Simulation summary

Crystal & Space group & System & Method & Remark & avg. phonon-defect relaxation rate 1/τ_def (f = 2 THz) [ns⁻¹] & avg. phonon-defect relaxation rate 1/τ_def (f = 3 THz) [ns⁻¹] & avg. phonon-defect relaxation rate 1/τ_def (f = 4 THz) [ns⁻¹] & avg. phonon-defect relaxation rate 1/τ_def (f = 6 THz) [ns⁻¹] & avg. phonon-defect relaxation rate 1/τ_def (f = 8 THz) [ns⁻¹] & avg. phonon-defect relaxation rate 1/τ_def (f = 12 THz) [ns⁻¹] \\
\hline
3C-SiC & F-43m & point defect Ni_i, charge q = 0, n_def = 1×10²⁰ cm⁻³ & PBEsol (partly with r2SCAN force constants) + T-matrix and Boltzmann transport & the same calculation in r2SCAN missed its lab check & 0.58 & 5.3 & 58 & 130 & 73 & 38 \\